formula  space group  case  theory  remark  log10 of the vacancies per host atom needed to trap half of the Cl (100 °C)  log10 of the vacancies per host atom needed to trap half of the Cl (400 °C)  log10 of the vacancies per host atom needed to trap half of the Cl (800 °C)
Mo2C  Pbcn  Cl trapped at a vacancy of Mo  r2SCAN  not checked against measurements; the lowest interstitial has a host atom off its site, which may take a high barrier to reach; in the undisturbed crystal it would dissolve less, bind to vacancies more strongly and perhaps move faster  -54.3  -30.2  -19.1
TaB2  #191  V_Ta–Cl complex  r2SCAN  not checked against measurements; the real crystal is probably full of vacancies, unlike this ideal one; the small cell strains the interstitial, raising its energy  -60.2  -33.9  -21.8